First-principles data

orthorhombic Ba3CuAu2 (space group Pnma) was studied in r²SCAN, where its mean Bader charge on barium atoms equals 1.11 e, its mean Bader charge on copper atoms equals -0.49 e and its mean Bader charge on gold atoms equals -1.43 e.
Within r²SCAN, tetragonal Ti2CoIr2AuAl2 (space group P-4m2) is found to have a mean Bader charge on titanium atoms of 1.52 e, a mean Bader charge on cobalt atoms of -0.59 e, a mean Bader charge on iridium atoms of -2.49 e, a mean Bader charge on gold atoms of -1.33 e and a mean Bader charge on aluminum atoms of 1.92 e.
Within r²SCAN, tetragonal LaMnNiSi2 (space group I-4m2) is found to have a mean Bader charge on lanthanum atoms of 1.49 e, a mean Bader charge on manganese atoms of 0.42 e, a mean Bader charge on nickel atoms of -0.44 e and a mean Bader charge on silicon atoms of -0.73 e.
Within r²SCAN+rVV10, LaBiS (space group I4/mmm) is found to have a mean Bader charge on lanthanum atoms of 1.78 e, a mean Bader charge on bismuth atoms of -0.44 e and a mean Bader charge on sulfur atoms of -1.34 e.
tetragonal Ni12Al3Sn (space group P4/mmm) was studied in r²SCAN, where its mean Bader charge on nickel atoms equals -0.56 e, its mean Bader charge on aluminum atoms equals 2.03 e and its mean Bader charge on tin atoms equals 0.60 e.
orthorhombic Eu2Pt3Si5 (space group Ibam) was studied in r²SCAN, where its mean Bader charge on europium atoms equals 1.40 e, its mean Bader charge on platinum atoms equals -1.67 e and its mean Bader charge on silicon atoms equals 0.44 e.
tetragonal PtCu2Zn (space group P4/mmm) was studied in r²SCAN, where its mean Bader charge on platinum atoms equals -0.81 e, its mean Bader charge on copper atoms equals 0.15 e and its mean Bader charge on zinc atoms equals 0.50 e.
orthorhombic copper(II) tantalate (space group Imm2) was studied in r²SCAN+U, where its mean Bader charge on copper atoms equals 1.23 e, its mean Bader charge on tantalum atoms equals 3.06 e and its mean Bader charge on oxygen atoms equals -1.23 e.
Within r²SCAN, tetragonal La12InSn3 (space group P4/mmm) is found to have a mean Bader charge on lanthanum atoms of 0.61 e, a mean Bader charge on indium atoms of -1.77 e and a mean Bader charge on tin atoms of -1.85 e.
triclinic C12H28N4O2P2 (space group P-1) was studied in r²SCAN+rVV10, where its mean Bader charge on carbon atoms equals 0.10 e, its mean Bader charge on hydrogen atoms equals 0.04 e, its mean Bader charge on phosphorus atoms equals 3.53 e, its mean Bader charge on oxygen atoms equals -1.53 e and its mean Bader charge on nitrogen atoms equals -1.58 e.
Within r²SCAN+rVV10, monoclinic GeNb2Se4 (space group P21/c) is found to have a mean Bader charge on germanium atoms of 0.04 e, a mean Bader charge on niobium atoms of 1.36 e and a mean Bader charge on selenium atoms of -0.69 e.
rhombohedral NaSmSe2 (space group R-3m) was studied in r²SCAN+rVV10, where its mean Bader charge on sodium atoms equals 0.86 e, its mean Bader charge on samarium atoms equals 1.87 e and its mean Bader charge on selenium atoms equals -1.37 e.
tetragonal ordered In0.5Al0.5Sb (space group P-4m2) was studied in r²SCAN+rVV10, where its mean Bader charge on indium atoms equals 0.52 e, its mean Bader charge on aluminum atoms equals 1.78 e and its mean Bader charge on antimony atoms equals -1.15 e.
Within r²SCAN, tetragonal ZrNb2N (space group P4/nmm) is found to have a mean Bader charge on zirconium atoms of 1.79 e, a mean Bader charge on niobium atoms of 0.06 e and a mean Bader charge on nitrogen atoms of -1.92 e.
Within r²SCAN+rVV10, orthorhombic nitric acid monohydrate (space group Pna21) is found to have a mean Bader charge on nitrogen atoms of 0.89 e, a mean Bader charge on hydrogen atoms of 0.67 e and a mean Bader charge on oxygen atoms of -0.73 e.
tetragonal EuCo2P2 (space group I4/mmm) was studied in r²SCAN, where its mean Bader charge on europium atoms equals 1.40 e, its mean Bader charge on cobalt atoms equals 0.10 e and its mean Bader charge on phosphorus atoms equals -0.80 e.
tetragonal HgGeSb2 (space group I-42d) was studied in r²SCAN+rVV10, where its mean Bader charge on mercury atoms equals -0.16 e, its mean Bader charge on germanium atoms equals 0.00 e and its mean Bader charge on antimony atoms equals 0.08 e.
trigonal CsCd2F6 (space group P-31m) was studied in r²SCAN, where its mean Bader charge on cesium atoms equals 0.95 e, its mean Bader charge on cadmium atoms equals 1.58 e and its mean Bader charge on fluorine atoms equals -0.68 e.
Within r²SCAN, orthorhombic SrAg2SiS4 (space group I222) is found to have a mean Bader charge on silver atoms of 0.40 e, a mean Bader charge on strontium atoms of 1.60 e, a mean Bader charge on silicon atoms of 2.69 e and a mean Bader charge on sulfur atoms of -1.27 e.
Within r²SCAN, orthorhombic Hf2Co3Si4 (space group Pbcn) is found to have a mean Bader charge on hafnium atoms of 1.60 e, a mean Bader charge on cobalt atoms of -0.78 e and a mean Bader charge on silicon atoms of -0.21 e.
monoclinic C8H12MnN10O2 (space group Cc) was studied in r²SCAN+rVV10, where its mean Bader charge on manganese atoms equals 1.56 e, its mean Bader charge on carbon atoms equals 0.76 e, its mean Bader charge on oxygen atoms equals -1.27 e, its mean Bader charge on nitrogen atoms equals -0.66 e and its mean Bader charge on hydrogen atoms equals 0.12 e.
Within r²SCAN, orthorhombic BaCu2Ga3 (space group Cmcm) is found to have a mean Bader charge on barium atoms of 1.14 e, a mean Bader charge on copper atoms of -0.27 e and a mean Bader charge on gallium atoms of -0.20 e.
Within r²SCAN, orthorhombic SrMg5Ga2 (space group Immm) is found to have a mean Bader charge on strontium atoms of 1.35 e, a mean Bader charge on magnesium atoms of 1.09 e and a mean Bader charge on gallium atoms of -3.41 e.
Within r²SCAN, orthorhombic WFe14Si (space group Cmmm) is found to have a mean Bader charge on tungsten atoms of 0.24 e, a mean Bader charge on iron atoms of 0.01 e and a mean Bader charge on silicon atoms of -0.36 e.
tetragonal AlSnSe2 (space group I4/mcm) was studied in r²SCAN+rVV10, where its mean Bader charge on aluminum atoms equals 2.21 e, its mean Bader charge on tin atoms equals 0.53 e and its mean Bader charge on selenium atoms equals -1.37 e.
Within r²SCAN, orthorhombic Li4AsF (space group Cmc21) is found to have a mean Bader charge on lithium atoms of 0.87 e, a mean Bader charge on arsenic atoms of -2.50 e and a mean Bader charge on fluorine atoms of -1.00 e.
Within r²SCAN, tetragonal Sr2CuTe2F2 (space group P-4m2) is found to have a mean Bader charge on strontium atoms of 1.61 e, a mean Bader charge on copper atoms of 0.23 e, a mean Bader charge on tellurium atoms of -0.85 e and a mean Bader charge on fluorine atoms of -0.88 e.
tetragonal Fr4Pb3F10 (space group I4/mmm) was studied in r²SCAN, where its mean Bader charge on francium atoms equals 0.93 e, its mean Bader charge on lead atoms equals 1.57 e and its mean Bader charge on fluorine atoms equals -0.84 e.
La3ZnAl2 (space group P4/mmm) was studied in r²SCAN, where its mean Bader charge on lanthanum atoms equals 1.11 e, its mean Bader charge on zinc atoms equals -1.04 e and its mean Bader charge on aluminum atoms equals -1.15 e.
Within r²SCAN, Zr2NiSb2 (space group P63/mmc) is found to have a mean Bader charge on zirconium atoms of 1.48 e, a mean Bader charge on nickel atoms of -0.62 e and a mean Bader charge on antimony atoms of -1.17 e.
Within r²SCAN, orthorhombic In4Ga2Bi (space group Cmmm) is found to have a mean Bader charge on indium atoms of 0.19 e, a mean Bader charge on gallium atoms of -0.21 e and a mean Bader charge on bismuth atoms of -0.32 e.
triclinic C7H15B10N (space group P-1) was studied in r²SCAN+rVV10, where its mean Bader charge on carbon atoms equals -0.23 e, its mean Bader charge on hydrogen atoms equals -0.36 e, its mean Bader charge on boron atoms equals 0.84 e and its mean Bader charge on nitrogen atoms equals -1.30 e.